Calculated properties

ordered Ag3Ga0.5Al0.5 (No. 123)
functional: r2SCAN meta-GGA
n(Al 3p) per atom summed over filled states: 2.6
barycentre of the filled part of the Al 3p band referenced to the Fermi energy: -3.55 eV

C13H8ClNO3 (No. 2)
functional: r2SCAN+rVV10
n(N 2p) per atom summed over filled states: 1.8
normalized first moment of the occupied N 2p projected density of states about the VBM: -8.08 eV
n(Cl 3p) per atom summed over filled states: 5.0
normalized first moment of the occupied Cl 3p projected density of states about the VBM: -3.21 eV

Pd2PtCu2Au2 (No. 12)
functional: r2SCAN meta-GGA
n(Au 5d) per atom summed over filled states: 9.7
barycentre of the filled part of the Au 5d band referenced to the Fermi energy: -4.43 eV

LuPa2O6 (Immm)
functional: r2SCAN meta-GGA
n(Pa 5f) per atom summed over filled states: 1.6
barycentre of the filled part of the Pa 5f band referenced to the Fermi energy: -3.97 eV
n(O 2p) per atom summed over filled states: 4.7
barycentre of the filled part of the O 2p band referenced to the Fermi energy: -5.72 eV

Rb6SrBr8 (No. 148)
functional: r2SCAN+rVV10
n(Rb 4p) per atom summed over filled states: 6.0
normalized first moment of the occupied Rb 4p projected density of states about the VBM: -9.08 eV
n(Br 4p) per atom summed over filled states: 5.8
normalized first moment of the occupied Br 4p projected density of states about the VBM: -0.76 eV

Ba3CaCu (No. 221)
functional: r2SCAN meta-GGA
n(Ba 5p) per atom summed over filled states: 6.0
barycentre of the filled part of the Ba 5p band referenced to the Fermi energy: -14.62 eV
n(Cu 3d) per atom summed over filled states: 9.9
barycentre of the filled part of the Cu 3d band referenced to the Fermi energy: -3.26 eV

Nb2Fe3Ge (R-3m)
functional: r2SCAN meta-GGA
n(Ge 4p) per atom summed over filled states: 3.1
barycentre of the filled part of the Ge 4p band referenced to the Fermi energy: -4.24 eV

ScBe3As3 (R-3)
functional: r2SCAN meta-GGA
n(Sc 3d) per atom summed over filled states: 1.7
normalized first moment of the occupied Sc 3d projected density of states about the VBM: -3.32 eV
n(As 4s) per atom summed over filled states: 1.3
normalized first moment of the occupied As 4s projected density of states about the VBM: -11.60 eV
n(As 4p) per atom summed over filled states: 3.7
normalized first moment of the occupied As 4p projected density of states about the VBM: -3.56 eV

BaAu3Ga4 (No. 123)
functional: r2SCAN meta-GGA
n(Ba 5p) per atom summed over filled states: 6.0
barycentre of the filled part of the Ba 5p band referenced to the Fermi energy: -13.55 eV
n(Au 5d) per atom summed over filled states: 9.6
barycentre of the filled part of the Au 5d band referenced to the Fermi energy: -5.13 eV
n(Ga 4s) per atom summed over filled states: 1.4
barycentre of the filled part of the Ga 4s band referenced to the Fermi energy: -6.04 eV

K5AuO2At2 (No. 55)
functional: r2SCAN+rVV10
n(K 3p) per atom summed over filled states: 6.0
normalized first moment of the occupied K 3p projected density of states about the VBM: -13.96 eV
n(Au 5d) per atom summed over filled states: 9.4
normalized first moment of the occupied Au 5d projected density of states about the VBM: -3.12 eV
n(O 2p) per atom summed over filled states: 5.2
normalized first moment of the occupied O 2p projected density of states about the VBM: -1.58 eV

Hf2S3 (Cc)
functional: r2SCAN meta-GGA
n(Hf 5d) per atom summed over filled states: 3.0
n(S 3p) per atom summed over filled states: 4.5
barycentre of the filled part of the S 3p band referenced to the Fermi energy: -4.72 eV

YTaGa (No. 129)
functional: r2SCAN meta-GGA
n(Y 4d) per atom summed over filled states: 1.9
barycentre of the filled part of the Y 4d band referenced to the Fermi energy: -1.74 eV
n(Ta 5d) per atom summed over filled states: 4.0
barycentre of the filled part of the Ta 5d band referenced to the Fermi energy: -1.57 eV
n(Ga 4s) per atom summed over filled states: 1.1
barycentre of the filled part of the Ga 4s band referenced to the Fermi energy: -6.45 eV

LaY5In3 (No. 193)
functional: r2SCAN meta-GGA
n(La 5d) per atom summed over filled states: 2.4
barycentre of the filled part of the La 5d band referenced to the Fermi energy: -1.28 eV
n(La 4f) per atom summed over filled states: 0.1
barycentre of the filled part of the La 4f band referenced to the Fermi energy: -0.76 eV
n(Y 4d) per atom summed over filled states: 2.0
barycentre of the filled part of the Y 4d band referenced to the Fermi energy: -1.40 eV

Gd3Ni13B2 (P6/mmm)
functional: r2SCAN meta-GGA
n(B 2p) per atom summed over filled states: 2.7
barycentre of the filled part of the B 2p band referenced to the Fermi energy: -4.46 eV

Zr8Te2S (C2/m)
functional: r2SCAN meta-GGA
n(S 3p) per atom summed over filled states: 4.4
barycentre of the filled part of the S 3p band referenced to the Fermi energy: -5.90 eV

Co3(AsO4)2 (No. 82)
functional: r2SCAN+U
n(Co 3d) per atom summed over filled states: 7.2
normalized first moment of the occupied Co 3d projected density of states about the VBM: -2.63 eV
n(As 4s) per atom summed over filled states: 0.5
normalized first moment of the occupied As 4s projected density of states about the VBM: -9.64 eV
n(As 4p) per atom summed over filled states: 1.2
normalized first moment of the occupied As 4p projected density of states about the VBM: -5.84 eV

TiNb5Mo6 (Immm)
functional: r2SCAN meta-GGA
n(Ti 3d) per atom summed over filled states: 2.8
barycentre of the filled part of the Ti 3d band referenced to the Fermi energy: -1.36 eV
n(Nb 4d) per atom summed over filled states: 4.2
barycentre of the filled part of the Nb 4d band referenced to the Fermi energy: -2.07 eV
n(Mo 4d) per atom summed over filled states: 5.3
barycentre of the filled part of the Mo 4d band referenced to the Fermi energy: -1.92 eV

Ag3UI2F6 (No. 12)
functional: r2SCAN+U
n(Ag 4d) per atom summed over filled states: 9.9
normalized first moment of the occupied Ag 4d projected density of states about the VBM: -2.24 eV
n(U 6d) per atom summed over filled states: 1.3
normalized first moment of the occupied U 6d projected density of states about the VBM: -5.45 eV
n(U 5f) per atom summed over filled states: 2.4
normalized first moment of the occupied U 5f projected density of states about the VBM: -2.95 eV

MnAuBr6 (No. 12)
functional: r2SCAN+U+rVV10
n(Mn 3d) per atom summed over filled states: 5.2
normalized first moment of the occupied Mn 3d projected density of states about the VBM: -3.75 eV
n(Au 5d) per atom summed over filled states: 9.2
normalized first moment of the occupied Au 5d projected density of states about the VBM: -3.98 eV
n(Br 4p) per atom summed over filled states: 5.3
normalized first moment of the occupied Br 4p projected density of states about the VBM: -1.90 eV

NH5FeP3O10 (No. 15)
functional: r2SCAN+U
n(P 3p) per atom summed over filled states: 1.1
normalized first moment of the occupied P 3p projected density of states about the VBM: -5.52 eV
n(O 2p) per atom summed over filled states: 5.1
normalized first moment of the occupied O 2p projected density of states about the VBM: -2.99 eV

YAgIn5 (P4/mmm)
functional: r2SCAN meta-GGA
n(In 5p) per atom summed over filled states: 2.0
barycentre of the filled part of the In 5p band referenced to the Fermi energy: -3.34 eV

SrYMg6 (No. 38)
functional: r2SCAN meta-GGA
n(Y 4d) per atom summed over filled states: 2.8
barycentre of the filled part of the Y 4d band referenced to the Fermi energy: -1.06 eV

Ce(OH)2Cl (No. 11)
functional: r2SCAN+U
n(H 1s) per atom summed over filled states: 0.3
normalized first moment of the occupied H 1s projected density of states about the VBM: -7.54 eV
n(Cl 3p) per atom summed over filled states: 5.5
normalized first moment of the occupied Cl 3p projected density of states about the VBM: -3.76 eV

C8H12NNaO10 (No. 2)
functional: r2SCAN+rVV10
n(H 1s) per atom summed over filled states: 0.4
normalized first moment of the occupied H 1s projected density of states about the VBM: -5.95 eV

C4H4O5N (No. 2)
functional: r2SCAN+rVV10
n(N 2p) per atom summed over filled states: 3.4
normalized first moment of the occupied N 2p projected density of states about the VBM: -3.77 eV

IrPdPt (C2/m)
functional: r2SCAN meta-GGA
n(Ir 5d) per atom summed over filled states: 7.8
barycentre of the filled part of the Ir 5d band referenced to the Fermi energy: -3.40 eV
n(Pd 4d) per atom summed over filled states: 9.2
barycentre of the filled part of the Pd 4d band referenced to the Fermi energy: -3.14 eV
n(Pt 5d) per atom summed over filled states: 8.9
barycentre of the filled part of the Pt 5d band referenced to the Fermi energy: -3.75 eV

Pd2CuIn (No. 59)
functional: r2SCAN meta-GGA
n(Pd 4d) per atom summed over filled states: 9.4
barycentre of the filled part of the Pd 4d band referenced to the Fermi energy: -3.14 eV
n(Cu 3d) per atom summed over filled states: 9.8
barycentre of the filled part of the Cu 3d band referenced to the Fermi energy: -2.48 eV
n(In 5s) per atom summed over filled states: 1.2
barycentre of the filled part of the In 5s band referenced to the Fermi energy: -6.45 eV

Ba2IrPtZn6 (Fm-3m)
functional: r2SCAN meta-GGA
n(Zn 3d) per atom summed over filled states: 10
barycentre of the filled part of the Zn 3d band referenced to the Fermi energy: -7.09 eV

Ta4GaSiC2 (No. 187)
functional: r2SCAN meta-GGA
n(Ta 5d) per atom summed over filled states: 4.0
barycentre of the filled part of the Ta 5d band referenced to the Fermi energy: -3.69 eV
n(Ga 4s) per atom summed over filled states: 1.1
barycentre of the filled part of the Ga 4s band referenced to the Fermi energy: -6.83 eV
n(Ga 4p) per atom summed over filled states: 2.2
barycentre of the filled part of the Ga 4p band referenced to the Fermi energy: -3.36 eV

Sb2SeBr (No. 166)
functional: r2SCAN+rVV10
n(Sb 5s) per atom summed over filled states: 1.9
normalized first moment of the occupied Sb 5s projected density of states about the VBM: -8.79 eV
n(Sb 5p) per atom summed over filled states: 2.7
n(Se 4p) per atom summed over filled states: 4.4
normalized first moment of the occupied Se 4p projected density of states about the VBM: -3.60 eV
n(Br 4p) per atom summed over filled states: 5.3

Sc4Pd5Au (No. 12)
functional: r2SCAN meta-GGA
n(Sc 3d) per atom summed over filled states: 1.7
barycentre of the filled part of the Sc 3d band referenced to the Fermi energy: -2.65 eV
n(Pd 4d) per atom summed over filled states: 9.3
barycentre of the filled part of the Pd 4d band referenced to the Fermi energy: -3.49 eV
n(Au 5d) per atom summed over filled states: 9.6
barycentre of the filled part of the Au 5d band referenced to the Fermi energy: -5.39 eV

Y4MnIn (No. 12)
functional: r2SCAN meta-GGA
n(In 5p) per atom summed over filled states: 2.7
barycentre of the filled part of the In 5p band referenced to the Fermi energy: -1.59 eV